Q: What does r2SCAN give for Ti5Ru6Zn in Immm?
A: The imaginary dielectric function ε$_{2}$ (interband only) at 0.5 eV is 51, the imaginary dielectric function ε$_{2}$ (interband only) at 0.75 eV is 29, the imaginary dielectric function ε$_{2}$ (interband only) at 1 eV is 17, the imaginary dielectric function ε$_{2}$ (interband only) at 1.25 eV is 13, the imaginary dielectric function ε$_{2}$ (interband only) at 1.5 eV is 23 and the imaginary dielectric function ε$_{2}$ (interband only) at 2 eV is 31.

Q: What does r²SCAN+rVV10 give for CuC$_{5}$O$_{2}$N$_{2}$H$_{3}$Br in Pmc2$_{1}$, orthorhombic?
A: The imaginary dielectric function ε$_{2}$ (interband only) at 3 eV is 0.82 and the imaginary dielectric function ε$_{2}$ (interband only) at 5 eV is 2.5.

Task: estimate the r2SCAN result for AgGa2 in P-3m1.
Answer: imaginary dielectric function ε$_{2}$ (interband only) at 0.5 eV 88, imaginary dielectric function ε$_{2}$ (interband only) at 0.75 eV 85, imaginary dielectric function ε$_{2}$ (interband only) at 1 eV 54, imaginary dielectric function ε$_{2}$ (interband only) at 1.25 eV 37, imaginary dielectric function ε$_{2}$ (interband only) at 1.5 eV 33 and imaginary dielectric function ε$_{2}$ (interband only) at 2 eV 23

Task: estimate the r²SCAN+rVV10 result for EuCd$_{2}$As$_{2}$ in P-3m1, trigonal.
Answer: imaginary dielectric function ε$_{2}$ (interband only) at 0.5 eV 10, imaginary dielectric function ε$_{2}$ (interband only) at 0.75 eV 9.3, imaginary dielectric function ε$_{2}$ (interband only) at 1 eV 6.7, imaginary dielectric function ε$_{2}$ (interband only) at 1.25 eV 4.5, imaginary dielectric function ε$_{2}$ (interband only) at 1.5 eV 4.1 and imaginary dielectric function ε$_{2}$ (interband only) at 2 eV 4.9